{"formula": "ordered ScTa₀.₅Nb₀.₅O₄", "sg": "P2", "xc": "DFT-r2SCAN", "remark": "doubtful: it includes the strain energy of another functional's geometry", "formation enthalpy [eV/atom]": -3.46}
{"formula": "Co₃Ge₂Hf₃Si", "sg": "P-6", "xc": "RPBE", "N(E) within ~0.4 eV of EF [states/eV per atom]": 0.612, "electron spin polarization in an energy window around EF [%]": 3.27}
{"formula": "CaEu", "sg": "P-6m2", "case": "(11-20) slab, 9.7 Å thin film", "xc": "DFT-PBE", "net magnetization [μB per atom]": 3.73}
{"formula": "Ge₂SnTe₃", "sg": "Cm", "case": "(010) slab, 6.4 Å thin film", "xc": "DFT-PBEsol", "electron affinity [eV]": 4.17}
{"formula": "MnO₄W", "sg": "P2/c", "case": "(001) slab, 5.0 Å thin film", "xc": "DFT-PBEsol", "computed band-gap energy [eV]": 1.63}
{"formula": "Co₃Mn₃O₄S₂", "sg": "C2/m", "xc": "DFT-PBEsol", "density [g/cc]": 6.463, "average nearest-neighbour interatomic distance [Å]": 2.037, "a [Å]": 5.290, "b-axis length [Å]": 8.530, "c lattice constant [Å]": 5.427, "conventional unit cell angle β [deg]": 99.73}
{"formula": "Al₄Ni₃", "sg": "C2/m", "case": "(110) slab, 10.8 Å thin film", "xc": "DFT-PBEsol", "average nearest-neighbour interatomic distance [Å]": 2.362, "geometric slab thickness excluding atomic radii [Å]": 9.194, "shortest nearest-neighbor distance [Å]": 2.312}
{"formula": "BNbO4", "sg": "I41/amd", "case": "(110) surface, 8.7 Å film", "xc": "HSE06@PBE", "ionisation energy [eV]": 9.08}
{"formula": "VSi2", "sg": "P3112", "case": "neutral V-on-Si antisite, 27-atom cell", "xc": "DFT-PBE", "N(E) within ~0.4 eV of EF [states/eV per atom]": 0.492}
{"formula": "Cu₅Ni₂", "sg": "C2/m", "case": "(100) slab, 12.4 Å thin film", "xc": "vdW-DF-C09", "N(E) within ~0.2 eV of EF [states/eV per atom]": 0.628}
{"formula": "SSeSn", "sg": "P2/m", "case": "two-dimensional structure, thickness of 2 layers", "xc": "PBE+D3(BJ)", "ionisation energy [eV]": 6.09}
{"formula": "ordered Ga₀.₅Al₀.₅P₀.₃₇₅As₀.₆₂₅", "sg": "Pm", "case": "Cd_Ga defect (site 4 of 4), 1 in every 8 substituted", "xc": "DFT-r2SCAN", "substitution energy E_sub [eV]": 1.40}
{"formula": "ordered In₀.₅Al₀.₅P", "sg": "P3m1", "case": "(11-20) slab, 18.0 Å thin film", "xc": "DFT-PBEsol", "E_surf [J/m^2]": 0.70}
{"formula": "AlB2-type B₂Zr", "sg": "P6/mmm", "case": "Vac_B⁰ defect, 24-site supercell", "xc": "DFT-r2SCAN", "average outward relaxation of the first-neighbor shell around the defect [Å]": 0.072, "largest atomic shift in the host crystal [Å]": 0.072}
{"formula": "ordered Hf₀.₅Zr₀.₅O₂", "sg": "Cmmm", "case": "(100) slab, 10.2 Å thin film", "xc": "DFT-PBEsol", "ionisation energy [eV]": 7.00}
{"formula": "ordered In₀.₄Ga₀.₄Al₀.₂As", "sg": "R3m", "xc": "SevenNet-0 (machine-learned potential)", "compression modulus [GPa]": 51}
{"formula": "ordered Al₀.₅Ga₀.₅I₃O₉", "sg": "P3", "xc": "SevenNet-l3i5 (machine-learned potential)", "compression modulus [GPa]": 27}
{"formula": "cuprostibite (Cu₂Sb)", "case": "(001) slab, 6.2 Å thin film", "xc": "DFT-PBE", "E_vac − EF [eV]": 4.77}
{"formula": "HfSe₆TiZr", "case": "Ta_Ti defect in a sheet, 1 in every 4 substituted", "xc": "DFT-PBE", "E_vac − EF [eV]": 5.14}
{"formula": "C₄Mo₃Ti", "sg": "P-6m2", "xc": "AM05", "N(E) within ~0.4 eV of EF [states/eV per atom]": 0.648, "largest local magnetic moment (spin contribution) [Bohr magnetons]": 0.000}
{"formula": "chalcopyrite AgInSe₂", "case": "(110) slab, 4.4 Å thin film", "xc": "PBE+D3(BJ)", "remark": "doubtful: it includes the strain energy of another functional's geometry", "E_surf [J/m^2]": 0.41}
{"formula": "CsScW2O8", "sg": "P-3m1", "xc": "DFT-PBE", "density [g/cc]": 4.394, "average nearest-neighbour interatomic distance [Å]": 1.945, "a [Å]": 5.904, "c lattice constant [Å]": 8.431, "W–neighbour distance averaged over the 4 closest atoms [Å]": 1.789}
{"formula": "CrSi₂", "sg": "P6₄22", "xc": "DFT-r2SCAN", "a [Å]": 4.366, "c lattice constant [Å]": 6.316, "density [g/cc]": 5.167, "average nearest-neighbour interatomic distance [Å]": 2.453, "shortest nearest-neighbor distance [Å]": 2.452, "measured": "a = 4.431, c = 6.364 Å (single crystal, XRD), density = 4.98 g/cm³ (300 K)"}
{"formula": "GeHfO₆Zn₂", "sg": "R3", "case": "vanadium substitutional on Ge, 1 in every 4 substituted", "xc": "PBEsol+U", "net spin magnetic moment per cell [Bohr magnetons]": 1, "largest local magnetic moment (spin contribution) [Bohr magnetons]": 1.064}
{"formula": "Cu₇InO₄", "sg": "P2/m", "case": "Vac_Cu⁰ defect (site 4 of 4), vs. pure elements, 24 atoms/cell", "xc": "MACE-MPA-0 (machine-learned potential)", "formation energy [eV]": -0.14}
{"formula": "gamma-TiAl", "sg": "P4/mmm", "case": "Nb substituting for Ti, 1 in 16", "xc": "optB88-vdW", "N(E) within ~0.4 eV of EF [states/eV per atom]": 0.818}
{"formula": "Mg₂Mn₂N", "sg": "Cmmm", "case": "Cd_Mn defect (12-fold site), 1 in every 12 substituted", "xc": "DFT-PBE", "substitution energy E_sub [eV]": -1.19}
{"formula": "ordered Ga₀.₅Al₀.₅InO₃", "sg": "R3", "xc": "DFT-PBEsol", "hole effective mass (harmonic mean over directions) [m₀]": 1.606, "polycrystalline shear modulus in the Voigt-Reuss-Hill approximation [GPa]": 86.75, "polycrystalline Young's modulus (Hill) [GPa]": 224.1, "C11 [GPa]": 348.0, "C12 [GPa]": 157.1, "C13 [GPa]": 99.24}
{"formula": "Ag₂CoSn", "sg": "P4/nmm", "case": "(100) slab, 6.1 Å thin film", "xc": "DFT-PBE", "N(E) within ~0.2 eV of EF [states/eV per atom]": 0.878}
{"formula": "GeO₈PbSiZr", "sg": "I-4", "xc": "DFT-PBEsol", "CBM effective mass [m₀]": 0.31}
{"formula": "NiZrF6", "sg": "Fm-3m", "case": "Cr substituting for Ni, 1 in 4", "xc": "DFT-PBE", "remark": "doubtful: the moment doesn't fit the electron count, so bands are partly filled on this k-mesh", "computed widest band gap in the vicinity of the Fermi level [eV]": 1.470, "computed occupied-unoccupied gap [eV]": 0.000}
{"formula": "Mo4STe7", "sg": "Pm", "case": "sheet, 2 layers", "xc": "optB86b-vdW", "remark": "doubtful", "E_vac − EF [eV]": 4.55}